DFT results

Within HSE06 on r2SCAN geometries, a Ga atom (bonded to 4 O at 1.83 to 1.93 Å) in amorphous InGaZnO4 (defect-free quenched configuration #7) (remark: such values missed their lab check; a learned potential made the glass; the sign means little, as η is near 1) is found to have a gallium-71 quadrupolar coupling C_Q of 22.4 MHz.